gas-phase reaction Sn(OMe)4 + HF → SnF(OMe)3 + MeOH by PBE0-D3(BJ) → modulus of the imaginary harmonic frequency of the transition structure 335 cm⁻¹, interatomic distance between fluorine and hydrogen in the transition state, for the bond that breaks 1.115 angstrom, interatomic distance between tin and oxygen in the transition state, for the bond that breaks 2.048 angstrom, O-H distance of the forming bond at the TS 1.229 angstrom, Sn-F distance of the forming bond at the TS 2.354 angstrom
gas-phase reaction Al(N(CH3)2)2(CH3O) → AlH(N(CH3)2)2 + HCHO by PBE0-D3(BJ) → magnitude of the imaginary vibrational wavenumber at the saddle point 364 cm⁻¹, C-H separation at the saddle point for the dissociating bond 2.197 angstrom, Al-O separation at the saddle point for the dissociating bond 2.005 angstrom, length of the forming Al-H bond in the transition state 1.651 angstrom